DFT results

Task: estimate the r2SCAN meta-GGA result for boron in an interstitial position (B_{i}) in N6 W5 (P63/mcm).
Answer: change in total cell magnetisation on addition of one boron atom 0.00 Bohr magnetons

Q: What does r2SCAN meta-GGA give for interstitial B in ScHf2N3 (P-3m1)?
A: The change in total cell magnetisation on addition of one boron atom is 0.00 Bohr magnetons.

Task: estimate the r2SCAN meta-GGA result for boron in an interstitial position (B_{i}) in Sc1 Si3 (Cmcm).
Answer: change in total cell magnetisation on addition of one boron atom 0.00 Bohr magnetons

Task: estimate the r2SCAN meta-GGA result for boron in an interstitial position (B_{i}) in Al1 Co2 Si2 (P-3m1).
Answer: change in total cell magnetisation on addition of one boron atom 0.00 Bohr magnetons